Simulation summary

Sr2CoIrIn4 in Amm2, #38
functional: rev-vdW-DF2
remark: doubtful: it includes the strain energy of another functional's geometry
excess enthalpy over a mechanical mixture of Cmcm SrIrIn2 and Cmcm SrCoIn2: 4.894 meV/atom